DFT results

Crystal; Space group; Functional; Result
orthorhombic Ni2Cu2AuZr; Imm2; DFT-r2SCAN; mean Ni–neighbor distance (6 nearest neighbors) 2.425 angstrom
triclinic Pt2NiCoSe8; P1; r2SCAN+rVV10; mean Ni–neighbor distance (6 nearest neighbors) 2.405 angstrom
orthorhombic Al2PtNiO8; Pmmm; DFT-r2SCAN; mean Ni–neighbor distance (6 nearest neighbors) 1.864 angstrom
monoclinic NiCu3Ca4Si8; C2/m; DFT-PBEsol; "mean Ni–neighbor distance (6 nearest neighbors) 2.321 angstrom; mean Cu–neighbor distance (6 nearest neighbors) 2.370 angstrom"
NiF5; C2/c; rev-vdW-DF2; mean Ni–neighbor distance (6 nearest neighbors) 1.798 angstrom
ZrTaCo2Ni2; Imm2; DFT-PBEsol; mean Ni–neighbor distance (6 nearest neighbors) 2.380 angstrom